1. MoN2 [P63/mmc], N vacancy: r²SCAN with HSE06 band edges ZPL energy for electron capture by the 0 charge state 0.92 eV, lattice relaxation energy for electron capture by the 0 charge state 0.09 eV, mean phonon energy ħω for electron capture at q = 0 54 meV, lower bound on the HR factor for electron capture at charge 0 1.6, configuration-coordinate crossing-point barrier for electron capture by the 0 charge state 2.06 eV, emission peak energy for radiative electron capture in charge state 0 0.84 eV